compound, space group, system, functional, remark, result, lab value
ScMnFe4, F-43m, -, MACE-MPA-0 (machine-learned potential), -, shear modulus (Hill average) 66.95 GPa; Young's modulus (Hill average) 171.1 GPa; elastic constant C11 202.4 GPa; elastic constant C12 91.04 GPa; elastic constant C44 75.74 GPa; Poisson's ratio (Hill average) 0.278, -
Pt5Sn, "Cmmm, orthorhombic", "(100) surface, thickness t = 10.0 Å", TM, doubtful: it includes the strain energy of another functional's geometry, surface energy 2.0 J/m2, -
RbFeO6I, "P312, trigonal", "(11-20) surface, thickness t = 5.0 Å", r²SCAN+rVV10, doubtful: it includes the strain energy of another functional's geometry, surface energy 0.8 J/m2, -
Sc2FeSi2, "C2/m, monoclinic", "(010) surface, thickness t = 3.9 Å", HSE06, -, work function 3.7 eV, -
Ni6Zn2Ge, P-62m, "(10-10) surface, 17.6 Å film", vdW-DF2, -, density of states within about 0.2 eV of the Fermi level 0.772 states/eV per atom, -
ZrCoNiSn, F-43m, "(110) surface, 11.0 Å film", PBEsol, -, density of states within about 0.2 eV of the Fermi level 0.779 states/eV per atom, -
thortveitite-type scandium digermanate, -, -, r²SCAN+rVV10, -, computed widest gap near the Fermi level 5.105 eV; computed gap between filled and empty levels 5.105 eV, -
TiRu3P2, "Pmc21, orthorhombic", "(110) surface, thickness t = 9.8 Å", vdW-DF3-opt2, -, work function 4.5 eV, -
ScZr7, "Immm, orthorhombic", "neutral oxygen interstitial (O_i), 24-atom simulation cell", r2SCAN, -, largest shift of a host atom 0.196 Å, -
BiSb5SeTe8, "Cm, monoclinic", -, HSE06+D3, -, computed band gap 0.6 eV, -
VMo, "Pm-3m, cubic", -, vdW-DF3-opt2, -, density of states within about 0.2 eV of the Fermi level 0.661 states/eV per atom; mean Fermi velocity 6.915 10⁵ m/s; shear modulus (Hill average) 74.88 GPa; Young's modulus (Hill average) 203.2 GPa; elastic constant C11 400.1 GPa; elastic constant C12 154.3 GPa, -
YTa2N4, Cmcm, "B substituting for N (next to 3 Ta and 2 Y), 1 in 24", HSE06, -, density of states within about 0.4 eV of the Fermi level 0.019 states/eV per atom, -
trilithium tantalate (Li3TaO4), "C2/m, monoclinic", "(010) surface, thickness t = 6.1 Å", PBEsol, -, surface energy 1.2 J/m2, -
Au3Zn13, "Amm2, orthorhombic", "neutral zinc-on-gold antisite (Zn_Au) (next to 1 Au and 11 Zn), 32-atom cell, Au-rich growth conditions", PBEsol, doubtful, formation energy 0.8 eV, -
ScRhGe, "Pnma, orthorhombic", "hafnium substituting for scandium (Hf_Sc), 1 out of 8", r2SCAN, -, substitution energy 0.4 eV, -
cubic perovskite strontium titanium trioxide, -, -, GW (G₀W₀@PBE), -, computed band gap 3.4 eV, band gap = 3.2 eV (cubic perovskite)
NaAlSe2, "C2/m, monoclinic", "(001) surface, thickness t = 11.3 Å", r2SCAN, -, ionization potential 6.5 eV, -
Co5Al6, "Immm, orthorhombic", -, MACE-MPA-0 (machine-learned potential), -, formation energy -0.6 eV/atom, -
CsPbBr3, P4/mbm, -, HSE06, -, lattice constant a 8.269 Å; lattice constant c 6.036 Å; density 4.665 g/cm³; mean distance to the nearest neighbour 3.157 Å; mean distance from Pb to its 6 nearest neighbours 3.011 Å, "CsPbBr3 (orthorhombic, Pnma): density = 4.86 g/cm³"
Hf6Sb2As, -, "slab cut parallel to the (10-10) plane, ≈13-Å-thick layer with the outermost Hf substituted by Nb, indices in the ordered crystal's lattice basis", HSE06, -, computed band gap 0.0 eV, -
zinc-blende manganese monotelluride, -, -, revTPSS, -, largest spin moment on one atom 4.373 μB, "MnTe (NiAs type, P63/mmc): ordered moment = 5 μB (for Mn)"
Zr4ZnO2, "P21/m, monoclinic", "neutral zinc-site vacancy (V_Zn), 28-atom simulation cell, with respect to the elemental phases", r2SCAN, -, formation energy 1.5 eV, -
ScInN2, Pmma, "(010) surface, 8.1 Å film", vdW-DF-cx, -, work function 3.6 eV, -
PtCuAl2, "Fm-3m, cubic", "neutral platinum-on-aluminum antisite (Pt_Al), 32-atom simulation cell", LDA, -, density of states within about 0.4 eV of the Fermi level 0.262 states/eV per atom, -